Calculated properties

## ordered CsCl₀.₅Br₀.₅ (R3̄m, rhombohedral)
PBE0 results
computed largest gap near E_F: 6.341 eV
computed energy gap between occupied and unoccupied states: 6.341 eV

## 2H-SnS₂, Sb_Sn, 1 out of 9
PBE+D3(BJ) results
remark: doubtful
computed largest gap near E_F: 0.252 eV
experiment: undoped SnS2 (P-3m1): band gap 2.17 eV

## Ruddlesden-Popper Ba₂ZrO₄ (I4/mmm, tetragonal), (001)-oriented surface, 6.7 Å thick layer
HSE06@PBE results
electron affinity: 0.95 eV

## C40 HfSn₂, (0001)-oriented surface, 5.1 Å thick layer
PBEsol results
WF: 3.95 eV

## TiSnSSe3 (Pm), sheet, 1 layer
PBE+D3(BJ) results
cleaving energy: 0.39 J m⁻²

## Cu2Sb-type MnAlGe (P4/nmm), (100) surface, 9.6 Å film
r2SCAN results
WF: 4.65 eV

## BiSbTe3 (R3m), sheet, 1 layer
RPBE+D3 results
electron affinity: 3.86 eV

## HfZr₂GeO₈ (Pmmm, orthorhombic)
r2SCAN results
remark: doubtful: it includes the strain energy of another functional's geometry
E_f: -3.23 eV/atom

## MoSeTe (P3m1, trigonal), Nb_Mo (site 2 of 4), 25% Nb doping
LDA results
computed energy gap between occupied and unoccupied states: 0.000 eV

## CaBe2As2 (P-3m1), (11-20) surface, 7.6 Å film
LDA results
mean nearest-neighbour distance: 2.337 Å
slab thickness between the outermost nuclei: 5.901 Å
shortest nearest-neighbor distance: 2.163 Å

## LiGaVS4 (Imma)
MACE-MPA-0 (machine-learned potential) results
E_f: -0.81 eV/atom

## Sc₃AlO₆ (R3, rhombohedral)
MACE-MPA-0 (machine-learned potential) results
bulk elastic modulus: 178 GPa